With DFT-r2SCAN, we obtain for an In atom (neighbours O at 2.10, 2.11, 2.17, 2.43, 2.44 and 2.55 Å; H at 1.96 Å; nearest metal Ga at 3.20 Å; 1.96 Å from the defect) at interstitial H (charge -1; as H on metal; nearest metals In at 2.0 Å, In at 2.0 Å, Ga at 3.0 Å, Ga at 3.2 Å and In at 3.5 Å) in In-Ga-O in the amorphous phase (In:Ga at. ratio 2:1) (remark: such values missed their lab check, which had only other elements; a learned potential made the glass; usually not the lowest form at this charge; includes a lasting rearrangement of the glass; the sign means little, as η is near 1) a C_Q(¹¹⁵In) of -225 MHz and an electric-field-gradient (EFG) asymmetry η of 0.90. Calculations on an In atom (bonded to 5 O; 3.02 Å from the defect) at interstitial H (charge -1; as a hydroxyl; nearest metals In at 2.5 Å, Zn at 2.5 Å, In at 2.6 Å, In at 2.7 Å and In at 3.0 Å) in amorphous In-Zn oxide (In:Zn = 2:1) with LAK on r²SCAN geometries (remark: such values missed their lab check, which had only other elements; a learned potential made the glass; it may ionize in a larger cell; metals trap two of the electrons, and in HSE06 such forms are almost never as stable as charge +1) yield a C_Q(¹¹⁵In) of 102 MHz. With HSE06 on r²SCAN geometries, we obtain for an In atom (bonded to 6 O; 3.64 Å from the defect) at an O vacancy with one H 3.9 Å away (charge -1; as H on metal; the missing O was bonded to 1 In, 2 Ga and 1 Zn; the metals nearest to the vacant site are Zn at 1.5 Å, Ga at 1.8 Å, Ga at 2.1 Å, Zn at 2.6 Å and In at 3.6 Å) in amorphous oxide with a metal composition of In:Ga:Zn = 2:3:1 (remark: such values missed their lab check, which had only other elements; a learned potential made the glass; metals trap two of the electrons, and in HSE06 such forms are almost never as stable as charge +1) a C_Q(¹¹⁵In) of -172 MHz. With DFT-r2SCAN, we obtain for an In atom (bonded to 6 O; 3.72 Å from the defect) at interstitial H (charge -1; as H on metal; nearest metals Zn at 1.6 Å, In at 1.9 Å, Ga at 2.8 Å, In at 2.9 Å and Ga at 3.0 Å) in amorphous oxide with a metal composition of In:Ga:Zn = 4:1:1 (remark: such values missed their lab check, which had only other elements; a learned potential made the glass; usually not the lowest form at this charge; includes a lasting rearrangement of the glass) a C_Q(¹¹⁵In) of 114 MHz and an electric-field-gradient (EFG) asymmetry η of 0.33. Calculations on an In atom (bonded to 5 O; 3.67 Å from the defect) at an O vacancy (charge +2; the missing O was bonded to 1 In and 2 Zn; nearest metals Zn at 2.0 Å, Zn at 2.1 Å, In at 2.3 Å, Zn at 3.2 Å and In at 3.6 Å) in In-Zn-O in the amorphous phase (In:Zn at. ratio 5:1) with DFT-r2SCAN (remark: such values missed their lab check, which had only other elements; a learned potential made the glass) yield a C_Q(¹¹⁵In) of 371 MHz and an electric-field-gradient (EFG) asymmetry η of 0.31. Calculations on an In atom (bonded to 5 O; to 6 O without the defect; 3.88 Å from the defect) at interstitial H (charge +1; as a hydroxyl; nearest metals Zn at 2.5 Å, Zn at 2.5 Å, Zn at 2.7 Å, Zn at 2.7 Å and In at 2.8 Å) in In-Zn-O in the amorphous phase (In:Zn at. ratio 1:2) with HSE06 on r²SCAN geometries (remark: such values missed their lab check, which had only other elements; a learned potential made the glass) yield a C_Q(¹¹⁵In) of 227 MHz. Calculations on an In atom (bonded to 5 O; to 6 O without the defect; 2.31 Å from the defect) at an O vacancy (charge 0; the missing O was bonded to 2 In and 1 Ga; nearest metals Ga at 1.5 Å, In at 1.6 Å, In at 2.3 Å, In at 3.2 Å and In at 3.5 Å) in amorphous oxide with a metal composition of In:Ga:Zn = 10:1:1 with DFT-r2SCAN (remark: such values missed their lab check, which had only other elements; a learned potential made the glass) yield a C_Q(¹¹⁵In) of 228 MHz and an electric-field-gradient (EFG) asymmetry η of 0.74. With r²SCAN with semicore states, we obtain for an In atom (bonded to 5 O at 2.10 to 2.22 Å) in In₂O₃ with an amorphous structure (defect-free, melt-quenched sample 7) (remark: such values missed their lab check, which had only other elements; a learned potential made the glass) a C_Q(¹¹⁵In) of -182 MHz. With HSE06 on r²SCAN geometries, we obtain for an In atom (bonded to 5 O; 3.71 Å from the defect) at an O vacancy (charge +2; the missing O was bonded to 1 In, 1 Ga and 1 Zn; nearest metals Ga at 2.2 Å, In at 2.5 Å, Zn at 2.6 Å, In at 3.1 Å and Ga at 3.5 Å) in amorphous oxide with a metal composition of In:Ga:Zn = 3:2:1 (remark: such values missed their lab check, which had only other elements; a learned potential made the glass) a C_Q(¹¹⁵In) of -247 MHz. Calculations on an In atom (bonded to 6 O; to 5 O without the defect; 3.62 Å from the defect) at interstitial H (charge -1; as a hydroxyl; nearest metals Zn at 2.5 Å, In at 2.6 Å, In at 2.6 Å, Ga at 2.6 Å and In at 2.9 Å) in amorphous oxide with a metal composition of In:Ga:Zn = 3:1:1 with LAK on r²SCAN geometries (remark: such values missed their lab check, which had only other elements; a learned potential made the glass; metals trap two of the electrons, and in HSE06 such forms are almost never as stable as charge +1; includes a lasting rearrangement of the glass) yield a C_Q(¹¹⁵In) of 254 MHz. With LAK on r²SCAN geometries, we obtain for an In atom (bonded to 5 O at 1.99 to 2.55 Å) in amorphous oxide with a metal composition of In:Ga:Zn = 1:4:1 (defect-free, melt-quenched sample 3) (remark: such values missed their lab check, which had only other elements; a learned potential made the glass) a C_Q(¹¹⁵In) of -342 MHz. With LAK on r²SCAN geometries, we obtain for an In atom (bonded to 6 O; 3.62 Å from the defect) at interstitial H (charge +1; as a hydroxyl; nearest metals In at 2.5 Å, In at 2.7 Å, In at 2.9 Å, In at 3.0 Å and In at 3.1 Å) in In-Ga-O in the amorphous phase (In:Ga at. ratio 3:1) (remark: such values missed their lab check, which had only other elements; a learned potential made the glass) a C_Q(¹¹⁵In) of 156 MHz.